First-principles data

With HSE06, we obtain for the (Zr_Hf + Ti_Hf) complex in monoclinic HfO2 in #14 (charge -2, spin 1, about C1 symmetry, nucleus: O with 3 Hf at 2.09 to 2.21 Å and 1 Ti at 2.26 Å, 2.26 Å from the atom with the most spin) a smallest-magnitude principal value of the ¹⁷O hyperfine tensor of -1.19 MHz, an oxygen-17 hyperfine interaction tensor eigenvalue with the middle absolute value of 1.89 MHz, a largest-magnitude principal value of the ¹⁷O hyperfine tensor of 3.16 MHz and a core-polarisation term of the isotropic ¹⁷O HFCC of 0.38 MHz.
Calculations on the (Sc_Zr + Al_Zr) complex in monoclinic ZrO2 in #14 (charge -1, spin 1/2, about C1 symmetry, nucleus: O with 1 Al at 2.05 Å, 1 Zr at 2.31 Å and 1 Sc at 2.37 Å, with the most spin) with HSE06 (remark: this charge is never the stable one) yield a smallest-magnitude principal value of the ¹⁷O hyperfine tensor of 81.5 MHz, an oxygen-17 hyperfine interaction tensor eigenvalue with the middle absolute value of 82.4 MHz, a largest-magnitude principal value of the ¹⁷O hyperfine tensor of -310 MHz and a core-polarisation term of the isotropic ¹⁷O HFCC of 112 MHz.
With HSE06, we obtain for the Tc_Mg defect in magnesium oxide MgO (charge +3, spin 1, about D4h symmetry, nucleus: O with 6 Mg at 2.04 to 2.14 Å, 4.67 Å from the atom with the most spin, mean of 8 alike) a smallest-magnitude principal value of the ¹⁷O hyperfine tensor of 0.00 MHz, an oxygen-17 hyperfine interaction tensor eigenvalue with the middle absolute value of 0.01 MHz, a largest-magnitude principal value of the ¹⁷O hyperfine tensor of -0.57 MHz and a core-polarisation term of the isotropic ¹⁷O HFCC of 0.08 MHz.
With HSE06, we obtain for the (H_i + Ca_Al) complex in alpha-Al2O3 (charge -1, spin 1/2, about C1 symmetry, nucleus: O with 3 Al at 1.84 to 1.92 Å, 1 H at 2.00 Å and 1 Ca at 2.29 Å, 2.0 Å from the atom with the most spin) (remark: this charge is never the stable one) a smallest-magnitude principal value of the ¹⁷O hyperfine tensor of -37.9 MHz, an oxygen-17 hyperfine interaction tensor eigenvalue with the middle absolute value of -38.0 MHz, a largest-magnitude principal value of the ¹⁷O hyperfine tensor of -78.6 MHz and a core-polarisation term of the isotropic ¹⁷O HFCC of 10.4 MHz.
With HSE06, we obtain for Li on Ga's site next to a vacancy of O in beta-Ga2O3 in C2/m (charge +1, spin 1/2, on the Ga site with 4 O at a mean 1.84 Å and the O site with 3 Ga at a mean 1.91 Å, about C1 symmetry, nucleus: O with 3 Ga at 1.86 to 2.01 Å, 2.53 Å from the atom with the most spin) a smallest-magnitude principal value of the ¹⁷O hyperfine tensor of -8.47 MHz, an oxygen-17 hyperfine interaction tensor eigenvalue with the middle absolute value of -8.53 MHz, a largest-magnitude principal value of the ¹⁷O hyperfine tensor of -76.9 MHz and a core-polarisation term of the isotropic ¹⁷O HFCC of 19.3 MHz.
With HSE06, we obtain for the (S_O + Ge_Si) complex in α-quartz SiO2 (charge +1, spin 1/2, about C1 symmetry, nucleus: O with 2 Si at 1.62 to 1.63 Å, 3.04 Å from the atom with the most spin) a smallest-magnitude principal value of the ¹⁷O hyperfine tensor of -7.74 MHz, an oxygen-17 hyperfine interaction tensor eigenvalue with the middle absolute value of -7.78 MHz, a largest-magnitude principal value of the ¹⁷O hyperfine tensor of -21.5 MHz and a core-polarisation term of the isotropic ¹⁷O HFCC of 3.45 MHz.
With HSE06, we obtain for Pt on Hf's site in HfZrO4 in Pc (polar orthorhombic phase, Hf and Zr in alternate (001) planes, charge -3, spin 1/2, about C1 symmetry, nucleus: O with 2 Zr at 2.08 to 2.13 Å and 1 Hf at 2.14 Å, 2.71 Å from the atom with the most spin) (remark: this charge is never the stable one) a smallest-magnitude principal value of the ¹⁷O hyperfine tensor of -7.78 MHz, an oxygen-17 hyperfine interaction tensor eigenvalue with the middle absolute value of -7.79 MHz, a largest-magnitude principal value of the ¹⁷O hyperfine tensor of -11.6 MHz and a core-polarisation term of the isotropic ¹⁷O HFCC of 0.54 MHz.
Calculations on the Hg_Ge defect in rutile GeO2 (charge 0, spin 1, about D2h symmetry, nucleus: O with 3 Ge at 1.87 to 1.91 Å, 4.45 Å from the atom with the most spin, mean of 8 alike) with HSE06 yield a smallest-magnitude principal value of the ¹⁷O hyperfine tensor of 0.03 MHz, an oxygen-17 hyperfine interaction tensor eigenvalue with the middle absolute value of 0.12 MHz, a largest-magnitude principal value of the ¹⁷O hyperfine tensor of -3.60 MHz and a core-polarisation term of the isotropic ¹⁷O HFCC of 0.90 MHz.
With HSE06, we obtain for the Mn_Hf defect in HfSiO4 in #141 (charge +1, spin 2, about Cs symmetry, nucleus: O with 1 Si at 1.66 Å and 1 Hf at 2.16 Å, 2.92 Å from the atom with the most spin) (remark: the ground state is unsure) a smallest-magnitude principal value of the ¹⁷O hyperfine tensor of 16.2 MHz, an oxygen-17 hyperfine interaction tensor eigenvalue with the middle absolute value of 16.4 MHz, a largest-magnitude principal value of the ¹⁷O hyperfine tensor of -70.1 MHz and a core-polarisation term of the isotropic ¹⁷O HFCC of 23.9 MHz.
With HSE06, we obtain for the (O_N + C_N) complex in aluminum nitride AlN (charge +1, spin 1/2, about C1 symmetry, nucleus: O with 4 Al at 1.93 to 1.96 Å, part of the defect, 3.13 Å from the atom with the most spin) a smallest-magnitude principal value of the ¹⁷O hyperfine tensor of 1.55 MHz, an oxygen-17 hyperfine interaction tensor eigenvalue with the middle absolute value of 1.85 MHz, a largest-magnitude principal value of the ¹⁷O hyperfine tensor of 1.88 MHz and a core-polarisation term of the isotropic ¹⁷O HFCC of -0.14 MHz.